Simulation summary

Al4As3Bi (P-4m2, No. 115) / PBE / lattice parameter a 4.170 Å / unit-cell parameter c 11.82 Å / mass per unit volume 4.378 g/cm3 / nearest-neighbor distance averaged over all atoms 2.533 Å / average distance d_avg from As to the 4 nearest atoms 2.510 Å